{"formula": "Sc₂Co₃Ga", "sg": "R-3m, no. 166", "case": "uniaxially strained by -1% along [1-100]", "xc": "r2SCAN+rVV10", "density of states within about 0.2 eV of the Fermi level [states/eV per atom]": 1.154, "energy relative to the unstrained cell [meV/atom]": 0.866, "uniaxial stress, positive in tension [GPa]": -1.953}
{"formula": "ReCrB₂", "sg": "Amm2, no. 38", "xc": "SOGGA11", "density of states within about 0.2 eV of the Fermi level [states/eV per atom]": 0.694, "mean Fermi velocity [10⁵ m/s]": 3.833}